Calculated properties

formula, theory, result
Ima2 Ca2Al2O5(010) on P3221 SiO2(10-10), r²SCAN+rVV10, minimum distance across the interface d_min 1.60 Å
tetragonal tin(IV) fluoride (001) deposited on cuprite cuprous oxide (110), r²SCAN+rVV10, minimum distance across the interface d_min 1.86 Å; interface dipole potential 2.77 eV
hexagonal Ta2GaC (0001) deposited on cubic cadmium fluoride (110), r²SCAN+rVV10, minimum distance across the interface d_min 1.99 Å; interface dipole potential 1.31 eV
"I41/amd Sn(110) on Pm-3m BaZrO3(100), fit 2", r²SCAN+rVV10, minimum distance across the interface d_min 2.20 Å; interface dipole potential 2.92 eV